- InNi3As (space group Pmmn, #59): r²SCAN ⟨q_Bader⟩(Ni) -0.09 e, ⟨q_Bader⟩(In) 0.49 e, ⟨q_Bader⟩(As) -0.22 e